First-principles data

LAK + Boltzmann transport with a constant mean free path run on Y2CdGe2 (space group P4/mbm), r2SCAN structure (remark: not checked against measurements) finished: transverse orbital magnetoresistance Δρ/ρ (averaged over three axes, with field times mean free path at 100 T nm) = 2.2 %, transverse orbital magnetoresistance Δρ/ρ (averaged over three axes, with field times mean free path at 1000 T nm) = 55 %, longitudinal orbital magnetoresistance Δρ/ρ (averaged over three axes, with field times mean free path at 100 T nm) = 0.92 %, longitudinal orbital magnetoresistance Δρ/ρ (averaged over three axes, with field times mean free path at 1000 T nm) = 17 %
HSE06 + Boltzmann transport with a constant mean free path run on AlHf₂ (space group I4/mcm, no. 140), r2SCAN structure (remark: not checked against measurements) finished: transverse orbital magnetoresistance Δρ/ρ (averaged over three axes, with field times mean free path at 100 T nm) = 1.7 %, transverse orbital magnetoresistance Δρ/ρ (averaged over three axes, with field times mean free path at 1000 T nm) = 35 %, longitudinal orbital magnetoresistance Δρ/ρ (averaged over three axes, with field times mean free path at 100 T nm) = 1.0 %, longitudinal orbital magnetoresistance Δρ/ρ (averaged over three axes, with field times mean free path at 1000 T nm) = 17 %
PBEsol + Boltzmann transport with a constant mean free path run on Nb₃B₄ (space group Immm, no. 71), r2SCAN structure, axes a < b < c (remark: not checked against measurements) finished: transverse orbital magnetoresistance Δρ/ρ (averaged over three axes, with field times mean free path at 100 T nm) = 1.7 %, transverse orbital magnetoresistance Δρ/ρ (averaged over three axes, with field times mean free path at 1000 T nm) = 40 %, longitudinal orbital magnetoresistance Δρ/ρ (averaged over three axes, with field times mean free path at 100 T nm) = 1.0 %, longitudinal orbital magnetoresistance Δρ/ρ (averaged over three axes, with field times mean free path at 1000 T nm) = 20 %
LAK + Boltzmann transport with a constant mean free path run on PbAu₂ (space group Fd3̄m, no. 227), r2SCAN structure (remark: not checked against measurements) finished: transverse orbital magnetoresistance Δρ/ρ (averaged over three axes, with field times mean free path at 100 T nm) = 10 %, transverse orbital magnetoresistance Δρ/ρ (averaged over three axes, with field times mean free path at 1000 T nm) = 300 %, longitudinal orbital magnetoresistance Δρ/ρ (averaged over three axes, with field times mean free path at 100 T nm) = 2.8 %, longitudinal orbital magnetoresistance Δρ/ρ (averaged over three axes, with field times mean free path at 1000 T nm) = 16 %
HSE06 + Boltzmann transport with a constant mean free path run on L21 GaHfNi₂, r2SCAN structure (remark: not checked against measurements) finished: transverse orbital magnetoresistance Δρ/ρ (averaged over three axes, with field times mean free path at 100 T nm) = 1.6 %, transverse orbital magnetoresistance Δρ/ρ (averaged over three axes, with field times mean free path at 1000 T nm) = 38 %, longitudinal orbital magnetoresistance Δρ/ρ (averaged over three axes, with field times mean free path at 100 T nm) = 0.96 %, longitudinal orbital magnetoresistance Δρ/ρ (averaged over three axes, with field times mean free path at 1000 T nm) = 15 %
r²SCAN + SOC + Boltzmann transport with a constant mean free path run on GaZr (space group I4₁/amd, no. 141), r2SCAN structure (remark: not checked against measurements) finished: transverse orbital magnetoresistance Δρ/ρ (averaged over three axes, with field times mean free path at 100 T nm) = 0.98 %, transverse orbital magnetoresistance Δρ/ρ (averaged over three axes, with field times mean free path at 1000 T nm) = 41 %, longitudinal orbital magnetoresistance Δρ/ρ (averaged over three axes, with field times mean free path at 100 T nm) = 0.34 %, longitudinal orbital magnetoresistance Δρ/ρ (averaged over three axes, with field times mean free path at 1000 T nm) = 10 %
HSE06 + Boltzmann transport with a constant mean free path run on LaNi4B (space group P6/mmm), r2SCAN structure (remark: not checked against measurements) finished: transverse orbital magnetoresistance Δρ/ρ (averaged over three axes, with field times mean free path at 100 T nm) = 2.4 %, transverse orbital magnetoresistance Δρ/ρ (averaged over three axes, with field times mean free path at 1000 T nm) = 52 %, longitudinal orbital magnetoresistance Δρ/ρ (averaged over three axes, with field times mean free path at 100 T nm) = 1.3 %, longitudinal orbital magnetoresistance Δρ/ρ (averaged over three axes, with field times mean free path at 1000 T nm) = 30 %
r²SCAN + SOC + Boltzmann transport with a constant mean free path run on InPdLu (space group P6̄2m, no. 189), r2SCAN structure (remark: not checked against measurements) finished: transverse orbital magnetoresistance Δρ/ρ (averaged over three axes, with field times mean free path at 100 T nm) = 2.2 %, transverse orbital magnetoresistance Δρ/ρ (averaged over three axes, with field times mean free path at 1000 T nm) = 51 %, longitudinal orbital magnetoresistance Δρ/ρ (averaged over three axes, with field times mean free path at 100 T nm) = 0.83 %, longitudinal orbital magnetoresistance Δρ/ρ (averaged over three axes, with field times mean free path at 1000 T nm) = 14 %
PBEsol + Boltzmann transport with a constant mean free path run on Zn₄Pd₄La₃ (space group Immm, no. 71), r2SCAN structure, axes a < b < c (remark: not checked against measurements) finished: transverse orbital magnetoresistance Δρ/ρ (averaged over three axes, with field times mean free path at 100 T nm) = 3.7 %, transverse orbital magnetoresistance Δρ/ρ (averaged over three axes, with field times mean free path at 1000 T nm) = 80 %, longitudinal orbital magnetoresistance Δρ/ρ (averaged over three axes, with field times mean free path at 100 T nm) = 1.7 %, longitudinal orbital magnetoresistance Δρ/ρ (averaged over three axes, with field times mean free path at 1000 T nm) = 23 %
r²SCAN + SOC + Boltzmann transport with a constant mean free path run on α-strontium disilicide, r2SCAN structure (remark: not checked against measurements; its Fermi surface is small, so slight doping could change this greatly; it has a gap, or nearly one, in some functional, so may be no metal) finished: transverse orbital magnetoresistance Δρ/ρ (averaged over three axes, with field times mean free path at 100 T nm) = 5.5 %, transverse orbital magnetoresistance Δρ/ρ (averaged over three axes, with field times mean free path at 1000 T nm) = 190 %, longitudinal orbital magnetoresistance Δρ/ρ (averaged over three axes, with field times mean free path at 100 T nm) = 0.72 %, longitudinal orbital magnetoresistance Δρ/ρ (averaged over three axes, with field times mean free path at 1000 T nm) = 6.0 %
PBEsol + Boltzmann transport with a constant mean free path run on CsCl-type IrGa (space group Pm-3m), r2SCAN structure (remark: not checked against measurements) finished: transverse orbital magnetoresistance Δρ/ρ (averaged over three axes, with field times mean free path at 100 T nm) = 2.3 %, transverse orbital magnetoresistance Δρ/ρ (averaged over three axes, with field times mean free path at 1000 T nm) = 57 %, longitudinal orbital magnetoresistance Δρ/ρ (averaged over three axes, with field times mean free path at 100 T nm) = 1.3 %, longitudinal orbital magnetoresistance Δρ/ρ (averaged over three axes, with field times mean free path at 1000 T nm) = 14 %
r²SCAN + Boltzmann transport with a constant mean free path run on half-Heusler magnesium silver antimonide, r2SCAN structure (remark: not checked against measurements; without dispersion, so weakly bound layers or chains may lie too far apart) finished: transverse orbital magnetoresistance Δρ/ρ (averaged over three axes, with field times mean free path at 100 T nm) = 2.2 %, transverse orbital magnetoresistance Δρ/ρ (averaged over three axes, with field times mean free path at 1000 T nm) = 88 %, longitudinal orbital magnetoresistance Δρ/ρ (averaged over three axes, with field times mean free path at 100 T nm) = 1.6 %, longitudinal orbital magnetoresistance Δρ/ρ (averaged over three axes, with field times mean free path at 1000 T nm) = 22 %